Calculated properties

Formula	System	Theory	Remark	Result
gaseous AlH(NMe2)	name: (dimethylamido)hydridoaluminium	G0W0@ωB97X-D3(BJ)//ωB97X-D3(BJ)	not checked against measurements	binding energy of occupied level 7 (counted from the highest, with levels of like energy grouped) 13.4 eV; binding energy of occupied level 8 (counted from the highest, with levels of like energy grouped) 13.9 eV; binding energy of occupied level 9 (counted from the highest, with levels of like energy grouped) 15.2 eV; binding energy of occupied level 10 (counted from the highest, with levels of like energy grouped) 15.6 eV; binding energy of occupied level 11 (counted from the highest, with levels of like energy grouped) 16.3 eV; binding energy of occupied level 12 (counted from the highest, with levels of like energy grouped) 20.3 eV
a parallel bilayer of CdI2 in AbC BcA stacking	sites lettered from the bottom, anions in capitals	LDA	not checked against measurements	valence band maximum relative to the vacuum above -6.288 eV; conduction band minimum relative to the vacuum above -4.244 eV
Al-terminated NiAl(100) surface with one Al atom at 2.9 Å depth replaced by In	-	rev-vdW-DF2	this method missed its lab check on pure metals; the clean slab may be magnetic	substitution energy (In taken from gaseous InH3 minus 3/2 H2, Al returned to solid Al) -0.68 eV
zinc at the coincidence-lattice interface between Mo(110) and the Si-terminated (111) face of cubic 3C-SiC	one solute atom per 0.84 nm², with SiC strained 2.3% and 0.2% to fit a 6:5 surface-cell match at 19.5° rotation	r²SCAN	not checked against measurements; an idealized interface, with no sites tried inside the SiC	free-surface segregation energy from a substitutional site in bulk Mo (negative if bound) (solute on the Mo fracture surface) -1.33 eV